Computed values

With ensemble Monte Carlo (on r2SCAN's valleys corrected by HSE06), we obtain for ordered Mg0.5Cd0.5Te in I-42d (bands: hse06, direction: fastest, kelvin: 300, field: 100, length: 50) a maximum drift velocity of electrons of 1.43 10⁷ cm/s, a field at which electrons reach 90% of their maximum velocity of 24 kV/cm, a field at the electrons' peak velocity of 31 kV/cm, a fall of the electrons' velocity between the field of its maximum and twice that field of 35 %, a drift velocity of electrons at 100 kV/cm of 0.68 10⁷ cm/s and a mean energy of electrons at 100 kV/cm of 0.734 eV.

Calculations on LiYCd2Te4 in P-3m1 (bands: hse06, direction: fastest, kelvin: 300, field: 100, length: 50) with ensemble Monte Carlo (on r2SCAN's valleys corrected by HSE06) yield a maximum drift velocity of electrons of 0.67 10⁷ cm/s, a field at which electrons reach 90% of their maximum velocity of 120 kV/cm, a drift velocity of electrons at 100 kV/cm of 0.54 10⁷ cm/s, a mean energy of electrons at 100 kV/cm of 0.089 eV, a mean velocity of electrons over their first 50 nm at 100 kV/cm of 0.53 10⁷ cm/s and an electron mobility along the field by Monte Carlo of 60 cm²/(V s).